DFT results

Q: What does DFT (LDA) give for a Cd-on-Ga substitution (CdGa) (site 2 of 3) in InGa5PAs5 (P2, no. 3) (1 in 10) (remark: doubtful: it includes the strain energy of another functional's geometry)?
A: The substitution energy E_sub is 1.1 eV.